Simulation summary

When the hafnium zirconium oxide HfZr3O8 (space group Pmm2) is calculated with PBEsol (remark: doubtful: it includes the strain energy of another functional's geometry), the energy relative to the Immm order is 0.054 meV/atom. When Hf3SiO8 (space group Cmmm) (Pmmn-ordered) is calculated with r2SCAN, the energy relative to the Immm order is -5.701 meV/atom. We ran MACE-MPA-0 (machine-learned potential) on Zr2NbN3 (space group C2/m) and found that its energy relative to the Immm order is 6.251 meV/atom. When the zirconium tantalum carbide ZrTa2C3 (space group C2/m) is calculated with revPBE (remark: doubtful: it includes the strain energy of another functional's geometry), the energy relative to the Immm order is -9.230 meV/atom. When Na3F2Cl (space group Immm) (Imm2-ordered) is calculated with PBE (remark: doubtful: it includes the strain energy of another functional's geometry), the energy relative to the Immm order is -0.008 meV/atom. We ran MS2 on SnGeSi2O8 (space group Pmmm) (remark: doubtful: it includes the strain energy of another functional's geometry) and found that its energy relative to the Immm order is 13.47 meV/atom. We ran PBE on the hafnium titanium oxide Hf3TiO8 (space group Pmm2) (remark: doubtful: it includes the strain energy of another functional's geometry) and found that its energy relative to the Immm order is 3.790 meV/atom. When the lithium palladium oxide Li2PdO2 (space group C2/m) is calculated with LDA (remark: doubtful: it includes the strain energy of another functional's geometry), the energy relative to the Immm order is 211.6 meV/atom.